Computed values

| Crystal | System | Functional | Remark | IAO partial charge on O in the ground state [e] |
|---|---|---|---|---|
| amorphous Al2O3/amorphous InGaZnO4 heterostructure | O atom (bonded to 1 H at 0.97 Å, 1 Al at 1.94 Å and 1 Ga at 1.95 Å; bonded to the added H; 0.8 Å into the amorphous InGaZnO4 from the interface) at a Ga vacancy with added 2 H (charge +1; 2.0 Å into the amorphous InGaZnO4 from the interface) in a stack | HSE06 | one small model of the interface; includes a wider rearrangement of the stack; a lower structure may be missing | -0.78 |
| SiO2/Si(110) stack | O atom (bonded to 2 Si at 1.61 Å with an angle of 145°; 3.5 Å from the defect's centre; 5.0 Å into the amorphous SiO2 from the interface) at an O vacancy (charge 0; 3.4 Å into the amorphous SiO2 from the interface) in a stack | HSE06 | one small model of the interface | -0.93 |
| SiO2 on 4H-SiC(1-100) | O atom (bonded to 2 Si at 1.69 to 1.70 Å with an angle of 151°; 5.3 Å into the amorphous SiO2 from the interface) in a stack | HSE06 | one small model of the interface | -0.90 |
| HfO2 on SiO2/Si(110) | O atom (bonded to 1 Si at 1.60 Å and 1 Hf at 1.94 Å with an angle of 142°; 3.3 Å from the defect's centre; 1.3 Å into the amorphous SiO2 from the SiO2/HfO2 interface nearest the channel's lower face) at interstitial H (charge -1; 2.3 Å into the amorphous SiO2 from the SiO2/HfO2 interface nearest the channel's lower face) in a stack | HSE06 | one small model of the interface; a bond of the stack has broken | -0.85 |
| SiO2 on Si0.75Ge0.25(001) pseudomorphic to Si | O atom (bonded to 2 Si at 1.61 to 1.62 Å with an angle of 136°; 5.4 Å into the amorphous SiO2 from the interface) in a stack | HSE06 | one small model of the interface; the alloy is an ordered stand-in | -0.92 |
| amorphous HfO2/amorphous Al2O3 heterostructure | O atom (bonded to 3 Hf at 2.05 to 2.14 Å; 5.8 Å into the amorphous HfO2 from the interface) in a stack | HSE06 | one small model of the interface | -0.78 |
| Al2O3 on In-terminated InAs(001) | O atom (bonded to 4 Al at 1.78 to 2.28 Å; 3.1 Å into the amorphous Al2O3 from the interface) in a stack | HSE06 | one small model of the interface | -0.90 |
| amorphous SiO2 on amorphous InGaZnO4 (model 2) | O atom (bonded to 2 Zn at 1.87 to 1.89 Å and 1 In at 2.07 Å; 1.2 Å into the amorphous InGaZnO4 from the interface) in a stack | HSE06 | one small model of the interface | -1.17 |
| amorphous Y2O3/amorphous SiO2 heterostructure | O atom (bonded to 1 Si at 1.61 Å and 3 Y at 2.33 to 2.79 Å; at the interface) in a stack | HSE06 | one small model of the interface | -0.89 |
| Al2O3 on In0.5Ga0.5As(001) with As termination | O atom (bonded to 4 Al at 1.81 to 2.01 Å; 5.8 Å into the amorphous Al2O3 from the interface) in a stack | HSE06 | one small model of the interface; the alloy is an ordered stand-in | -0.86 |
| orthorhombic Hf0.5Zr0.5O2(100) on amorphous SiO2 | O atom (bonded to 1 Si at 1.63 Å and 1 Zr at 2.02 Å with an angle of 164°; at the interface) in a stack | HSE06 | one small model of the interface; the alloy is an ordered stand-in | -0.88 |
| amorphous HfO2/amorphous In2O3 heterostructure | O atom (bonded to 2 In at 2.08 to 2.14 Å and 2 Hf at 2.21 to 2.33 Å; 1.0 Å into the amorphous HfO2 from the interface) in a stack | HSE06 | one small model of the interface | -0.80 |